Task: estimate the vdW-DF-C09 result for Ag2Zn2Cd6Sr [Amm2] (remark: doubtful).
Answer: excess enthalpy over a mechanical mixture of P-6m2 SrCd6Zn4 and P-6m2 SrCd6Ag4 0.639 meV per atom